With B3LYP-D4/C-PCM with no outer waters, we obtain for the dication [Ce(C₄H₅O₆)(H₂O)₆]²⁺ in water (square antiprismatic, doublet, ligand bound by 1 alcohol OH and 1 carboxyl O, protonated at alcohol O, carboxyl O and coordinated alcohol O; ligand, in any protonation state: L-tartrate) a maximum harmonic vibrational wavenumber of 3838 cm⁻¹.

Calculations on rocksalt MgO with 4 Al_Mg and 2 V_Mg per 16 f.u. (lowest-energy configuration located, stress-free, space-group symmetry C2/m, a_pc ≤ b_pc ≤ c_pc, clamped single domain at 0 K) with DFT-LDA (remark: not checked against measurements; r2SCAN+rVV10 misses the rise in permittivity seen in real (Be,Mg)O films) yield a differential permittivity along a averaged over fields from −1 to +1 MV/cm of 22.3, an induced dipole moment per unit volume along a at 1 MV/cm of 1.88 μC cm⁻² and an energy storage density (ESD) for a field of 1 MV/cm parallel to a of 0.94 J/cm³.

With r2SCAN-D4/SMD//B3LYP-D4, we obtain for the aqueous cleavage of the Si-O bond of Si(OH)-O at a corner of the cube Si8O12, whose other corners bear H (a cluster model of SiO2) by acid hydrolysis with H3O⁺ (extra explicit waters: 3, etchant: 1 M, mechanism: associative) (remark: this method missed its lab check; probably too high, as the hydronium must stay beside the bond) a free energy of the pre-reaction complex with respect to the isolated reactants at 25 °C of 32.7 kJ/mol, a Gibbs free energy of the first transition state (Si-O bond formation and H transfer) relative to the separated reactants at 25 °C of 77.0 kJ/mol, a free-energy difference at 25 °C (first intermediate, an adduct, minus separated reactants) of 77.8 kJ/mol, a ΔG(IM2) relative to isolated reactants (adduct, T = 25 °C) of 96.9 kJ/mol, a relative Gibbs energy of TS3 (Si-O scission, 25 °C, separated reactants = 0) of 99.1 kJ/mol and a free energy of the product complex with respect to the isolated reactants at 25 °C of 43.8 kJ/mol.

Calculations on the reaction Al* + 3 F* + 3 SiI4(g) → Al vacancy + AlI3(g) + 3 SiFI3(g) at a top Al atom (originally bonded to 5 F) on α-AlF₃(112̄0) surface (surface unit cell of 1.39 nm²) with ωB97M-V//r2SCAN+rVV10 (remark: r2SCAN+rVV10 missed its lab check on which materials etch) yield an overall reaction energy per atom removed of 3.30 eV.

With r2SCAN meta-GGA, we obtain for the S-Mg pair (S_O–Mg_Ga) in monoclinic gallium oxide (charge +3, on the O site with 3 Ga at 1.84 to 1.94 Å and the Ga site with 6 O at 1.94 to 2.07 Å, atom: Mg with 5 O at 1.93 to 2.20 Å and 1 S at 2.50 Å, part of the defect) a ground-state q_Bader(Mg) of 1.67 e.

Calculations on O₂ on iridium(111) with a Me-amd precoverage of 2.5 per nm² (1.61 nm² cell, Me-amd: N,N'-dimethylacetamidinate) with RPBE//rev-vdW-DF2 (remark: the same calculation in rev-vdW-DF2 missed its lab check on clean surfaces; an adsorbed state may be short-lived) yield an E_ads (negative if bound) of -1.18 eV.

With r2SCAN on r2SCAN+rVV10 geometries, we obtain for a surface Hf atom (bonded to 5 O and N, and to F of the adsorbate; 1.3 Å below the adsorbate-free surface's top heavy atom) beside reacted F2 (split into F (on N) and F (on Hf)) on aminated monoclinic HfO2(001), with 3.8 bridging NH2 and 3.8 bridging OH per nm² (coverage 0.95 per nm²) (remark: the surface is metastable, as it has a lower form; other products may be lower) a Bader atomic charge q(Hf) in the electronic ground state of 2.62 e and a final-state Bader charge of Hf, including the core-hole charge of 2.77 e.

With RPBE on r2SCAN geometries, we obtain for the recoil ejection of TiCl3 from the surface of (100) surface of TiN, initially bare, where 5.6 N per nm² are each replaced by 3 Cl (center-of-mass impulse on TiCl₃ along the outward normal, with its Ti atom 1.39 Å below the highest atom and 2 Ti-Cl bonds to the substrate, cell area 0.71 nm², T = 0 K) (remark: not checked against measurements) an energy to remove a neutral TiCl₃ fragment to infinity without any relaxation of 2.15 eV.

Calculations on the gas-phase oxidative addition of H₂S to Rh(CH₂CHCH₂)(CO)₂ to form RhH(CH₂CHCH₂)(SH)(CO)₂ with ωB97X-D3(BJ) (remark: a species has a lower, rearranged form; the path may end in a higher isomer of the product) yield a d(S–H) of the broken bond in the product of 4.02 Å, a S–H Mayer bond order in the product (broken bond) of 0.07, a r(Rh–S) for the bond formed in the product of 2.45 Å, a Rh–S Mayer bond order in the product (new bond) of 0.87, a r(Rh–H) for the bond formed in the product of 1.57 Å and a Rh–H Mayer bond order in the product (new bond) of 0.80.

Calculations on substitutional P on the Ta site at the 1/2⟨111⟩ 71° mixed dislocation in tantalum (Im3̄m, cubic) (b = 1/2⟨111⟩, ξ ∥ ⟨111⟩, (110) glide plane, defect repeated periodically every 8.5 Å along the line) with RPBE on PBEsol geometries (remark: the same calculation in r2SCAN missed its lab check) yield a binding energy to the dislocation (positive = attractive) of 1.62 eV.

Calculations on Si₃H₈ on the Si-terminated CoSi₂(111) surface with a precoverage of 4.0 Cp per nm² (1.49 nm² surface supercell) with RPBE//rev-vdW-DF2 (remark: the same calculation in rev-vdW-DF2 missed its lab check on clean surfaces; the layer has a lower arrangement that the search missed; the clean surface's cell may differ in width) yield a ΔΔE_ads vs. clean surface (positive = weaker binding) of 0.01 eV.

With r2SCAN+rVV10//rev-vdW-DF2, we obtain for the reaction SiH3N(CH3)2* → SiH2N(CH3)2* + H* on Si-terminated PtSi(011) (axes b < a < c) precovered with 3.8 CH3 per nm² (1.58 nm² cell) (remark: the same calculation in rev-vdW-DF2 missed its lab check on clean surfaces' barriers) a forward activation barrier from the adsorbed reactant of 0.39 eV and a transition-state destabilization relative to the clean surface, both energies referenced to the gas (positive = less stable) of 0.44 eV.

Calculations on Li on Zr's site in monoclinic ZrO2 (P21/c) (charge -2, spin 1/2, about C1 symmetry, nucleus: Zr with 7 O at 2.05 to 2.27 Å, 4.77 Å from the atom with the most spin) with PBEsol on HSE06 geometries (remark: this charge is never the stable one; the isotropic part is numerically unsure by about 3 MHz; the isotropic part lacks core polarization) yield an isotropic ⁹¹Zr HFCC of -0.21 MHz.

With r2SCAN+rVV10 with HSE06 band edges, we obtain for F on Te's site in Mg3CdTe4 (P-43m) (an ordered alloy, in the growth that favours it most, with chemical potentials relative to the elements of -5.31 eV for F and -1.03 eV for Te) (remark: not checked against measurements) a formation energy in the +1 charge state with the Fermi level at the valence band maximum of 0.49 eV, a formation energy in the 0 charge state with the Fermi level at the valence band maximum of 2.59 eV, a formation energy in the -1 charge state with the Fermi level at the valence band maximum of 4.16 eV and a defect formation energy at mid-gap of 1.87 eV.

Calculations on thermal ALD of CuAl2 on Al/Cu-terminated θ-CuAl2(101) from Cu(P(CH3)3)(acac), then AlCl3, then H2 (doses: 10 Pa for 2 s then 100 Pa for 10 s then 100 Pa for 10 s, with 5 s purges, acac: acetylacetonate) with a mean-field microkinetic model on rev-vdW-DF2 (worse than guessing on published processes) (remark: this model missed its lab check; growth from the precursor alone may be false; the precursor already loosens a ligand as it lands; the model has no sink for the precursor's carbon, so any that stays limits growth; saturation is unsure, as dense layers rebuild the surface; no growth of CuAl2, with solid C favoured; that may be false, as this functional puts deposition too far uphill) yield a net Al GPC at 200 °C of -0.019 atoms/nm² and a net Cu GPC at 200 °C of 0.00 atoms/nm².

Calculations on interstitial Ti in MgZn3Se4 (P-43m) (an ordered alloy) with HSE06 hybrid DFT (remark: a lower state may be missing; less sure for a partly filled d or f shell; a charge may not be stable; the host's gap may be too narrow; this method missed its lab check) yield a (+2/+3) charge transition level above the VBM of 0.24 eV and a (+2/+3) charge transition level below the CBM of 2.39 eV.

With DD-PBE0 on HSE06 geometries, we obtain for interstitial Co in diamond cubic Si (Fd-3m) (charge 0, spin 1/2, about D3d symmetry, nucleus: Si with 4 Si at 2.36 to 2.37 Å, 3.52 Å from the atom with the most spin, mean of 2 alike) (remark: not HSE06's ground state; the isotropic part lacks core polarization) a ²⁹Si Fermi contact term of -9.62 MHz and an anisotropic ²⁹Si hyperfine constant b (A∥ = a + 2b) of -0.48 MHz.

With PBEsol on HSE06 geometries, we obtain for an N dangling bond (backed by three Ga) with S in place of the N (charge 0; 0.5 Å into the Al0.25Ga0.75N from the interface at the N face (000-1) of Al0.25Ga0.75N; nearest its centre are S at 0.0 Å, Ga at 2.3 Å and Ga at 2.3 Å) in a stack of Al₂O₃ on (0001) Al₀.₂₅Ga₀.₇₅N (remark: atoms' shifts narrowly missed their lab check; one small model of the interface; the glass has partly ordered) a defect-induced N 1s XPS binding energy shift in the initial-state approximation, averaged over 2 atoms located 3.5 Å from the center of the defect of 0.12 eV.

Calculations on H interstitial near the amorphous Al₂O₃/amorphous Si₃N₄ interface (distance to interface 1 = 4.6 Å, in a-Al₂O₃, CN(O) = 1 at q = +1, CN(Al) = 1 at q = -1) with TASK (remark: one site in one model; its depth differs with its charge; the same calculation in HSE06 missed its lab check) yield a (+1/-1) charge transition level above the VBM of amorphous Si₃N₄ of 0.52 eV.

With r2SCAN with semicore states, we obtain for an O atom (bonded to 2 Ga at 1.77 Å) in non-crystalline Ga-Zn oxide of metal composition Ga:Zn = 5:1 (non-defective cell, melt-quench realization 3) (remark: such values missed their lab check; a learned potential made the glass) a NQCC C_Q for ¹⁷O of 5.40 MHz.

Calculations on a near-interface Mo vacancy in the amorphous HfO₂/monolayer MoS₂ stack (monolayer MoS₂ side of interface 2, 3.1 Å in, site with 6 S neighbours) with HISS (remark: one site in one model; shallow levels aren't counted; the carrier is trapped on other atoms nearby; a broken-symmetry spin state) yield a stable charge q (E_F at the ML MoS₂ VBM) of 4 e and a thermodynamically stable charge state q at E_F = E_c of monolayer MoS₂ of -2 e.

With RPBE//r2SCAN+rVV10, we obtain for the reaction Zn* + 2 F* + 2 HCl(g) → Zn vacancy + ZnCl2(g) + 2 HF(g) at a top Zn atom (originally bonded to 5 F) on ZnF2(101) (1.32 nm² cell) (remark: r2SCAN+rVV10 missed its lab check on which materials etch) an overall reaction energy per atom removed of 0.84 eV.

Calculations on silicon replacing molybdenum at a (112)[11̄0] symmetrical tilt boundary in C11b MoSi₂ (solute concentration per unit boundary area: 1.22 nm⁻²) with RPBE (remark: not checked against measurements) yield a most-stable-site segregation energy, bulk MoSi₂ same-site reference, negative when bound of -2.21 eV.

With PBE0-D3(BJ) on r2SCAN+rVV10 geometries, we obtain for the reaction In-O + NH3 → In-NH2 + H-O of one molecule with one In-O bond in InGaZnO₄ glass (single representative site, r(In–O) = 2.19 Å, 6 O on the attacked In, 4 In on the leaving O, angles to the bond 108°/112°/139°) (remark: the same calculation in r2SCAN+rVV10 missed its lab check on reaction energies; a learned potential made the glass; other bonds change too; the search is unsure in glasses with a metal; the attacked bond doesn't fully break) an energy of the product minus that of the free molecule plus the empty glass of 1.54 eV.